PBEsol on HSE06 geometries gives a complex of an O interstitial and Zr on the Hf site in monoclinic hafnia (charge +1, spin 1/2, about C1 symmetry, nucleus: O with 1 O at 1.37 Å, 1 Zr at 2.18 Å and 2 Hf at 2.58 to 2.78 Å, part of the defect and with the most spin) (remark: this charge is never the stable one) an isotropic ¹⁷O HFCC of -20.2 MHz, a uniaxial hyperfine constant b of the oxygen-17 nucleus (A∥ = a + 2b) of -82.6 MHz and a local spin population from Voronoi analysis of 0.453 electrons.
r²SCAN on HSE06 geometries gives a complex of Zn on the Al site and Y on the Al site in alpha-aluminum oxide (charge +1, spin 1, about C1 symmetry, nucleus: O with 3 Al at 1.89 to 1.96 Å, 2.79 Å from the atom with the most spin) (remark: in a test radical the isotropic part was over 25% off the all-electron value) an isotropic ¹⁷O HFCC of -43.1 MHz and a uniaxial hyperfine constant b of the oxygen-17 nucleus (A∥ = a + 2b) of -48.7 MHz.